First-principles data

Calculations on NaGaZrO4 (Pmc21) with r2SCAN yield a V/N of 11.2 A^3/atom.